Computed values

Formula, Case, Functional, Remark, "Log10 of the Eyring rate per bond in s⁻¹ (80 °C, 1 mol/L of etchant)"
the aqueous oxidation of the Ga-As bond of Ga(OH)2(H2O)-AsH2 (a cluster model of GaAs) by Br2, "3 further explicit waters, etchant at 1 mol/L, multistep oxidation", r²SCAN-D4/SMD//B3LYP-D4, "this method missed its lab check; the change with temperature is unreliable; rough, as its top isn't a saddle; the metal has fewer neighbors than in many solids, so may react far more easily than its film; the metal may hold too few waters; ωB97M-V's barriers on metals are below measured ones", 10.5